At the r2SCAN with spin-orbit coupling level, AgAl2SbTe2 (I-4m2) shows a share of Rashba's pattern in the conduction edge's spins in r2SCAN of 0.00 %, a share of the conduction edge's spins on one axis in r2SCAN of 50 %, an overall share of the conduction edge's spins on one axis in r2SCAN of 50 % and a valley splitting of the valence edge in r2SCAN of 0.000 meV.
According to r2SCAN with spin-orbit coupling, Cd3Zn5Br16 (C2) has a share of Rashba's pattern in the conduction edge's spins in r2SCAN of 0.00 % and a valley splitting of the valence edge in r2SCAN of 0.000 meV.
According to r2SCAN with spin-orbit coupling, CrKr2F10 (R-3m, #166) has a share of Rashba's pattern in the conduction edge's spins in r2SCAN of 0.00 % and a valley splitting of the valence edge in r2SCAN of 0.000 meV.